DFT results

Formula  Symmetry  Case  Method  Remark  Result
BaSr3Cd4Sb4Br4  Pm  -  PET-MAD-S 1.6 (machine-learned potential)  doubtful  mixing enthalpy with respect to R-3m SrCdSbBr and R-3m BaCdSbBr -0.677 meV atom⁻¹
AlFe2Ga8In  I4/m  -  vdW-DF2  -  mean density of states in a window of roughly ±0.4 eV centred on E_F 0.632 states/eV per atom; degree of spin polarisation around E_F -37.46 %; maximum atom-resolved spin moment 1.675 Bohr magnetons
Hf2Si  -  (10-10) film, about 12 Å thick, with Zr for the outermost Hf  HSE12s  -  mean density of states in a window of roughly ±0.2 eV centred on E_F 0.535 states/eV per atom
Mg6O8Ti  Fm-3m  substitutional Ga on the Mg site, site fraction 1/24  r2SCAN  -  total magnetic moment per cell 1 Bohr magnetons; maximum atom-resolved spin moment 0.311 Bohr magnetons
AsIn4N2Sb  Pmm2  neutral Sb-on-As antisite defect, 32-atom supercell  PBEsol  -  mean density of states in a window of roughly ±0.4 eV centred on E_F 0.312 states/eV per atom
Fe5Mn  P6/mmm  -  HSE06  -  theoretical band-gap energy 0.00 eV
CrO4Sc  I4_1/amd  -  MACE-MPA-0 (machine-learned potential)  -  second-order elastic constant C11 102.5 GPa; second-order elastic constant C12 181.3 GPa; second-order elastic constant C13 98.28 GPa; second-order elastic constant C33 281.7 GPa; second-order elastic constant C44 6.24 GPa
Pt3Sn2  Cmcm  neutral Sn-site vacancy (8-fold site), 30-atom supercell  r²SCAN+D3(BJ)-ATM  -  mean density of states in a window of roughly ±0.4 eV centred on E_F 0.378 states/eV per atom
Ge3SSeSnTe2  P1  -  PBEsol  -  average distance between Se and its 6 nearest neighbours 2.880 Å
CaHK3O8P2  C2/m  substitutional Si on the P site, site fraction 1/8  RS-DDH  -  theoretical maximum bandgap in the neighbourhood of the Fermi energy 6.014 eV; total magnetic moment per cell 1 Bohr magnetons; maximum atom-resolved spin moment 0.367 Bohr magnetons
HfPtGa6  R-3m  -  r2SCAN  -  mean density of states in a window of roughly ±0.4 eV centred on E_F 0.274 states/eV per atom
AlGaP2Se4Te4  P1  -  HSE06  -  compression modulus 17 GPa
B4Co2Ta  Immm  (001) surface plane, d_slab = 6.2 Å  HISS  -  mean density of states in a window of roughly ±0.2 eV centred on E_F 0.313 states/eV per atom
AgAlSe3SiTe  P1  -  r2SCAN  -  compression modulus 36 GPa
Fr3RbCu3Ag  Fmmm  -  PET-MAD-S 1.6 (machine-learned potential)  -  G_VRH 4.98 GPa; VRH Young's modulus 13.27 GPa; highest Γ-point phonon frequency of the simulation cell 76.02 cm⁻¹; mixing enthalpy with respect to Pmmm Fr3RbAg4 and Pmmm Fr3RbCu4 -0.994 meV atom⁻¹; Poisson's ratio from the Hill-averaged bulk and shear moduli 0.332; longitudinal wave velocity of the polycrystalline aggregate 1.930 km/s
AlSn3Zr5  P6_3/mcm  substitutional Pb on the Al site, site fraction 1/4  HSE06  -  mean density of states in a window of roughly ±0.4 eV centred on E_F 0.487 states/eV per atom